Calculated properties

Task: estimate the DFT (LDA) result for a (0 0 1)-oriented surface of tetragonal scandium oxide Sc4O5 (space group I4/m, tetragonal) (8.6 Å thick film).
Answer: density of electronic states g(E) within roughly 0.2 eV on either side of the Fermi level 0.281 states/eV per atom

Task: estimate the vdW-DF-cx result for Ca3MgAg2 (space group P4/mmm).
Answer: density of electronic states g(E) within roughly 0.2 eV on either side of the Fermi level 0.809 states/eV per atom

Q: What does DFT-PBEsol give for a (0 0 1)-oriented surface of tetragonal zirconium niobium antimonide ZrNbSb (space group I4/mmm, tetragonal) (14.9 Å thick film)?
A: The density of electronic states g(E) within roughly 0.2 eV on either side of the Fermi level is 0.632 states/eV per atom.

Task: estimate the DFT (r2SCAN) result for a (10-11)-oriented surface of hexagonal manganese telluride Mn2Te3 (space group P63/mcm, hexagonal) (8.1 Å thick film).
Answer: density of electronic states g(E) within roughly 0.2 eV on either side of the Fermi level 0.324 states/eV per atom, spin polarization near the Fermi level 74.04 % and maximum local spin moment 3.900 μ_B

Task: estimate the DFT-PBEsol result for Ca3PdIn3Ge2 (space group P-62m).
Answer: density of electronic states g(E) within roughly 0.2 eV on either side of the Fermi level 0.257 states/eV per atom, Hill-averaged shear modulus G_H 40.36 GPa, aggregate Young's modulus Y (VRH) 99.59 GPa, second-order elastic constant C11 108.7 GPa, second-order elastic constant C12 35.09 GPa and second-order elastic constant C13 43.21 GPa

Task: estimate the r²SCAN+SOC result for a (1 0 0)-oriented surface of tetragonal Ca-Hf-Ir compound CaHfIr (space group P4/nmm, tetragonal) (9.0 Å thick film).
Answer: density of electronic states g(E) within roughly 0.2 eV on either side of the Fermi level 0.855 states/eV per atom

Task: estimate the DFT (LDA) result for a film, in (111) orientation, of molybdenum oxide MoO2 (around 8 angstroms thick, outermost oxygen swapped out for sulfur).
Answer: density of electronic states g(E) within roughly 0.2 eV on either side of the Fermi level 0.721 states/eV per atom, spin polarization near the Fermi level -5.10 % and maximum local spin moment 1.361 μ_B

Q: What does N12 give for tetragonal Ca-Ag-In compound CaAg3In (space group I4mm, tetragonal)?
A: The density of electronic states g(E) within roughly 0.2 eV on either side of the Fermi level is 0.425 states/eV per atom.

Q: What does DFT-PBEsol give for a (0 0 1)-oriented surface of tetragonal Fe-Co-Ni compound FeCo4Ni4 (space group I4/mmm, tetragonal) (5.2 Å thick film)?
A: The density of electronic states g(E) within roughly 0.2 eV on either side of the Fermi level is 1.457 states/eV per atom, the spin polarization near the Fermi level is -74.43 % and the maximum local spin moment is 3.012 μ_B.

Task: estimate the DFT-PBEsol result for trigonal Pt-Cu compound PtCu2 (space group P-3m1, trigonal).
Answer: density of electronic states g(E) within roughly 0.2 eV on either side of the Fermi level 0.370 states/eV per atom

Task: estimate the rev-vdW-DF2 result for a (1 1 0)-oriented surface of tetragonal Ti-Fe-Pt compound Ti2FePt (space group P4/mmm, tetragonal) (10.1 Å thick film).
Answer: density of electronic states g(E) within roughly 0.2 eV on either side of the Fermi level 0.973 states/eV per atom

Q: What does DFT (r2SCAN) give for the (100) surface of Ta2VRu5 (space group Pbam) (8.0 Å film)?
A: The density of electronic states g(E) within roughly 0.2 eV on either side of the Fermi level is 0.770 states/eV per atom.

Q: What does DFT (r2SCAN) give for the (110) surface of MoMn2Al (space group P4/mmm) (8.3 Å film) (remark: doubtful)?
A: The density of electronic states g(E) within roughly 0.2 eV on either side of the Fermi level is 0.651 states/eV per atom, the spin polarization near the Fermi level is -0.23 % and the maximum local spin moment is 3.688 μ_B.

Q: What does DFT (r2SCAN) give for a (0001)-oriented surface of trigonal Co-Ga-Sn compound Co2Ga2Sn (space group P-3m1, trigonal) (9.7 Å thick film)?
A: The density of electronic states g(E) within roughly 0.2 eV on either side of the Fermi level is 0.706 states/eV per atom.

Task: estimate the EV93 result for a (11-20)-oriented surface of trigonal palladium cobalt nickel germanide PdCo2NiGe2 (space group P3m1, trigonal) (8.0 Å thick film).
Answer: density of electronic states g(E) within roughly 0.2 eV on either side of the Fermi level 0.726 states/eV per atom, spin polarization near the Fermi level -28.86 % and maximum local spin moment 1.362 μ_B

Q: What does hybrid DFT (HSE06) give for a (1 0 0)-oriented surface of tetragonal titanium vanadium carbide TiVC (space group I-4m2, tetragonal) (6.2 Å thick film)?
A: The density of electronic states g(E) within roughly 0.2 eV on either side of the Fermi level is 0.383 states/eV per atom.